Calculated properties

LaIrGa3 (I4mm), (100) surface, 8.6 Å film / r²SCAN / work function: 3.94 eV
(1 1 0) Y₂RhPd surface (Fm3̄m, no. 225), slab thickness = 7.3 Å / r²SCAN+SOC / work function: 3.50 eV
(0 1 0) Ca₃Pd₄Sn₂ surface (C2/m, no. 12), slab thickness = 6.8 Å / r²SCAN+SOC / work function: 3.63 eV
(1 0 0) InAlSe₂ surface (I4/mcm, no. 140), slab thickness = 8.1 Å / r²SCAN / work function: 5.18 eV
(1 0 0) Ti₃MoN₂ surface (C2/m, no. 12), slab thickness = 12.7 Å / HISS / work function: 3.17 eV
(1 0 0) LaNi₂SnP surface (P4/nmm, no. 129), slab thickness = 10.6 Å / LDA / work function: 4.04 eV
LaNi₂Ga, (101̄0)-oriented film, slab thickness of about 11 Å, indexed in the ordered cell, La atoms nearest the surface replaced with Lu / vdW-DF2 / work function: 3.59 eV
CuZn2Al (Pmmn), (100) surface, 8.6 Å film / vdW-DF3-opt1 / work function: 4.59 eV